## ZnMnAl4Se8 (space group C2, #5)
r2SCAN and HSE06 results
remark: signs depend on the cell's orientation
d34 coefficient: 2.4 pC/N
d36 coefficient: 0.0 pC/N

## half-Heusler ErNiSb
r²SCAN results
remark: signs depend on the cell's orientation
d14 coefficient: 5.7 pC/N

## Ti2Ru3As2 (space group R3m, #160)
r²SCAN results
remark: signs depend on the cell's orientation
d15 coefficient: 3.7 pC/N
d22 coefficient: 2.5 pC/N
d31 coefficient: -1.0 pC/N
d33 coefficient: 1.5 pC/N

## B2SeS2 (space group I4_1md, #109)
r²SCAN results
remark: signs depend on the cell's orientation
d15 coefficient: 1.1 pC/N
d31 coefficient: 0.1 pC/N
d33 coefficient: -1.9 pC/N

## Mg2MnTaO6 (space group P1, #1)
r2SCAN+U and HSE06 results
remark: signs depend on the cell's orientation
d31 coefficient: 0.8 pC/N
d32 coefficient: 3.4 pC/N
d33 coefficient: -3.6 pC/N
d34 coefficient: -7.5 pC/N
d35 coefficient: 0.4 pC/N
d36 coefficient: 0.4 pC/N

## Gd3Lu5O12 (space group P1)
r2SCAN and HSE06 results
remark: signs depend on the cell's orientation
d31 coefficient: 0.1 pC/N
d32 coefficient: -0.1 pC/N
d33 coefficient: 0.1 pC/N
d34 coefficient: 0.5 pC/N
d35 coefficient: 0.3 pC/N
d36 coefficient: 0.2 pC/N

## MnCr2GeSe6 (space group R3, #146)
r2SCAN+U and HSE06 results
remark: signs depend on the cell's orientation
d11 coefficient: -2.7 pC/N
d14 coefficient: -2.4 pC/N
d15 coefficient: -4.1 pC/N
d22 coefficient: -1.4 pC/N
d31 coefficient: 0.3 pC/N
d33 coefficient: 0.1 pC/N

## RhSbS (space group P2_13, #198)
r²SCAN results
remark: signs depend on the cell's orientation
d14 coefficient: -1.6 pC/N

## BiIn3S4 (space group Cc)
r2SCAN+rVV10 and r2SCAN results
remark: signs depend on the cell's orientation
d11 coefficient: -2.5 pC/N
d12 coefficient: 2.8 pC/N
d13 coefficient: -7.8 pC/N
d15 coefficient: -7.5 pC/N
d24 coefficient: 38.5 pC/N
d26 coefficient: -2.7 pC/N

## Zn4SiS6 (space group Cc, #9)
r²SCAN results
remark: signs depend on the cell's orientation
d31 coefficient: -0.6 pC/N
d32 coefficient: -1.3 pC/N
d33 coefficient: 2.0 pC/N
d35 coefficient: 0.6 pC/N

## ZnAl2Te2Se2 (space group P1, #1)
r2SCAN+rVV10 and r2SCAN results
remark: signs depend on the cell's orientation
d21 coefficient: 0.0 pC/N
d22 coefficient: -0.2 pC/N
d23 coefficient: -0.2 pC/N
d24 coefficient: 0.4 pC/N
d25 coefficient: 2.1 pC/N
d26 coefficient: -0.1 pC/N

## SrLaMnNbO6 (space group Pc)
r2SCAN+U and HSE06 results
remark: signs depend on the cell's orientation
d11 coefficient: -1.5 pC/N
d12 coefficient: 0.3 pC/N
d13 coefficient: 0.3 pC/N
d15 coefficient: 2.9 pC/N
d24 coefficient: -4.9 pC/N
d26 coefficient: -3.5 pC/N